DFT results

a slab model of the antipolar orthorhombic Pbca Hf₀.₅Zr₀.₅O₂ (100) surface (free-standing, 6 cation layers) (indexed with a = 10.0 Å, b = 5.2 Å, c = 5.1 Å, alternating Hf/Zr layers, coverage of 2 H₂O per 27 Å² surface cell on each side) was studied in r²SCAN+rVV10 (remark: not checked against measurements), where its average bond length of 4-fold coordinated surface O equals 2.17 angstrom, its avg. Bader charge of surface O (CN = 4) equals -1.34 e, its mean metal–ligand bond length of surface OH species attached to 1 metal centre equals 2.00 angstrom, its average Bader charge of surface OH bonded to 1 cation equals -0.66 e, its mean d(M–OH) for surface OH bonded to 2 cations equals 2.16 angstrom and its Bader group charge averaged over surface OH species with 2-fold cation coordination equals -0.68 e.

a free-standing (001) film of 8 cation layers cut from tetragonal (P42/nmc) HfO2 (indexed on a 3.6 × 3.6 × 5.2 Å cell, with 2 H2O taken up on each face per 25 Å² cell) was studied in r²SCAN+rVV10 (remark: not checked against measurements; it may have no barrier to the lower form; only metastable), where its average bond length of 4-fold coordinated surface O equals 2.20 angstrom, its avg. Bader charge of surface O (CN = 4) equals -1.33 e, its mean d(M–OH) for surface OH bonded to 2 cations equals 2.20 angstrom and its Bader group charge averaged over surface OH species with 2-fold cation coordination equals -0.68 e.

Within r²SCAN+rVV10, a free-standing ZrO₂ slab (parent phase: polar orthorhombic Pca21, orientation: (111), cation layers: 5) (top and bottom surfaces each with 1 adsorbed NH₃ per 46 Å² cell, polar direction c) (remark: not checked against measurements) is found to have a mean cation–O bond length for 4-coordinate O on the positively polarized surface of 2.19 angstrom and an avg. Bader charge of O (CN = 4, +P surface) of -1.36 e.